DFT results

Calculations on a sheet of BiSb3Se6 (Cm) (1 layer) with GLLB-SC yield a theoretical lowest direct bandgap of 1.521 eV.
Calculations on a neutral Sn-on-Mo antisite in Mo6SnS8 (R-3) (30-atom cell, from the pure elements) with DFT (r2SCAN) (remark: doubtful: it includes the strain energy of another functional's geometry) yield a formation energy of 2.94 eV.
Calculations on a (11-20) slab of Si2CGe (P3m1) (thickness t = 8.5 Å) with DFT (PBE) (remark: doubtful: it includes the strain energy of another functional's geometry) yield a surface energy γ of 0.21 J/m^2.
With DFT-LDA, we obtain for Sr3CdGe4Si (Cm) a density of states within about 0.4 eV of the Fermi energy of 0.267 states/eV per atom.
Calculations on alpha-Sr2CrO4 (I4/mmm) with DFT (r2SCAN) yield a net spin moment of 0.29 μ_B/atom.
With DFT (r2SCAN), we obtain for Co substituting for Pt (next to 1 Al, 3 P and 4 Ti) in Ti2Pt2AlP (R3m) (1 in 8) a ΔE_sub of 1.09 eV.
With rev-vdW-DF2, we obtain for H5AsP2O10 (P-1) (remark: doubtful) a reciprocal of the direction-averaged inverse hole effective mass of 6.972 m0.
Calculations on Fe2Co3 (I4/mmm) with DFT (PBE) yield a cell volume per atom of 11.4 Å^3/atom.
With DFT (PBEsol), we obtain for a (100) slab of Cu2TlTe2 (I4/mmm) (thickness t = 7.8 Å) a mean nearest-neighbour distance of 2.669 angstrom, a film thickness measured between the outermost atomic centers of 6.495 angstrom and a shortest interatomic distance d_min of 2.452 angstrom.
With DFT (r2SCAN), we obtain for arsenic replacing tellurium (next to 1 Cd and 3 Hg) in Cd2HgSTe2 (P3m1) (substituted fraction x = 1/8) (remark: doubtful: the moment doesn't fit the electron count, so bands are partly filled on this k-mesh) a total spin magnetic moment of the cell of 0.555 μB and a maximum spin magnetic moment on a single atom of 0.077 μB.
Calculations on C54 titanium disilicide (Fddd) with PBE+rVV10L yield a density of states within about 0.2 eV of the Fermi energy of 0.372 states/eV per atom.
With HSE06@PBE, we obtain for SnSSe (C2/m) a theoretical lowest direct bandgap of 1.682 eV.
Calculations on a neutral fluorine interstitial defect in Hf3TiO8 (I-42m) (simulation box of 24 atoms) with PBE0 (remark: doubtful) yield a theoretical maximum gap around the Fermi energy of 3.746 eV.
With DFT (PBE), we obtain for the (110) surface of Nb (Im-3m) (18.7 Å film) a density of states within about 0.2 eV of the Fermi energy of 1.423 states/eV per atom.
Calculations on a (11-20) slab of VNbN2 (P3m1) (thickness t = 7.8 Å) with DFT (PBEsol) (remark: doubtful: it includes the strain energy of another functional's geometry) yield a surface energy γ of 1.62 J/m^2.
With PET-MAD-S 1.6 (machine-learned potential), we obtain for a (001) slab of HfTi4N5 (Immm) (thickness t = 15.3 Å) a surface energy γ of 3.03 J/m^2.
Calculations on a (11-20) slab of N-phase sodium metaniobate (thickness t = 8.2 Å) with PBE0@PBE yield an electron affinity (EA) of 3.24 eV.
Calculations on a neutral sulfur monovacancy (next to 3 Al and 1 Hg) in HgFeAl4S8 (F-43m) (simulation box of 28 atoms) with DFT (PBEsol) yield a mean outward relaxation of the nearest neighbours around the defect of -0.274 angstrom and a maximum host-atom displacement of 1.453 angstrom.
With DFT (PBEsol), we obtain for delta-hafnium(III) nitride a density of states within about 0.2 eV of the Fermi energy of 0.302 states/eV per atom and a Fermi-surface average of v_F of 10.91 10⁵ m/s.
With PET-OMAD-S (machine-learned potential), we obtain for an ultrathin sheet of Pb4Te3Se an E_f of -0.30 eV/atom.
With DFT-LDA, we obtain for bromine replacing sulfur (next to 3 Ge and 3 Sc) in Sc2Ge2S5 (P-3m1) (substituted fraction x = 1/20) (remark: doubtful: it includes the strain energy of another functional's geometry) a ΔE_sub of 1.14 eV.
With DFT-LDA, we obtain for V2Sn2S6TeSe (P3m1) a density of states within about 0.4 eV of the Fermi energy of 0.476 states/eV per atom, a degree of spin polarisation around E_F of 63.28 % and a maximum spin magnetic moment on a single atom of 1.149 μB.
With DFT (PBEsol), we obtain for a (010) slab of dilithium cuprate (Li2CuO2) (Immm) (thickness t = 7.4 Å) a work function φ of 3.21 eV.
Calculations on TiSnSe4 (P-3m1) (under +1% of biaxial strain in the (0001) plane) with DFT-LDA yield a density of states within about 0.4 eV of the Fermi energy of 0.304 states/eV per atom.